compound, system, theory, remark, result
amorphous Al2O3 on bixbyite In2O3(001), "O vacancy with added Cl (charge +1; 2.1 Å into the amorphous Al2O3 from the interface; nearest its centre are Cl at 0.0 Å, Al at 2.2 Å and Al at 2.4 Å) in a stack", PBEsol on HSE06 geometries, atoms' shifts narrowly missed their lab check; one small model of the interface; includes a wider rearrangement of the stack, "initial-state Al 2p binding-energy shift caused by the defect (one atom 2.2 Å from the defect's centre) 0.41 eV; initial-state Al 2p binding-energy shift caused by the defect (one atom 2.4 Å from the defect's centre) 0.58 eV; initial-state O 1s binding-energy shift caused by the defect (one atom 2.6 Å from the defect's centre) 0.31 eV; initial-state O 1s binding-energy shift caused by the defect (mean over 2 atoms 2.9 Å from the defect's centre, the lower in value of 2 sorts there) 0.26 eV; initial-state O 1s binding-energy shift caused by the defect (mean over 2 atoms 2.9 Å from the defect's centre, the higher in value of 2 sorts there) 0.38 eV; initial-state Al 2p binding-energy shift caused by the defect (one atom 2.9 Å from the defect's centre) 0.43 eV"
amorphous Al2O3 on amorphous In3GaZn2O8, "O vacancy with added N (charge +3; spin moment 2 μB; 1.1 Å into the amorphous In3GaZn2O8 from the interface; nearest its centre are N at 0.0 Å, O at 1.2 Å and Al at 1.9 Å) in a stack", PBEsol on HSE06 geometries, atoms' shifts narrowly missed their lab check; one small model of the interface; includes a wider rearrangement of the stack; atoms move off their sites, initial-state Al 2p binding-energy shift caused by the defect (one atom 3.5 Å from the defect's centre) 0.99 eV; initial-state Zn 2p binding-energy shift caused by the defect (one atom 3.5 Å from the defect's centre) 0.16 eV; initial-state Al 2p binding-energy shift caused by the defect (one atom 3.6 Å from the defect's centre) 1.15 eV
amorphous Al2O3 film with W(110) top and bottom electrodes and 6.2 × 10¹⁴ cm⁻² of extra oxygen, "N on O's site (1.2 Å outside the electrode's outer plane; nearest its centre are N at 0.0 Å, Al at 1.8 Å and W at 2.0 Å) in a stack", PBEsol on r2SCAN geometries, "atoms' shifts narrowly missed their lab check; one small model of the interface; the stack has a lower, rebuilt form", initial-state Al 2p binding-energy shift caused by the defect (one atom 1.8 Å from the defect's centre) -0.45 eV; initial-state W 4f binding-energy shift caused by the defect (one atom 2.0 Å from the defect's centre) -0.07 eV; initial-state W 4f binding-energy shift caused by the defect (mean over 2 atoms 2.1 Å from the defect's centre) -0.11 eV; initial-state O 1s binding-energy shift caused by the defect (one atom 2.6 Å from the defect's centre) -0.13 eV; initial-state O 1s binding-energy shift caused by the defect (one atom 2.8 Å from the defect's centre) -0.17 eV; initial-state O 1s binding-energy shift caused by the defect (one atom 2.9 Å from the defect's centre) -0.05 eV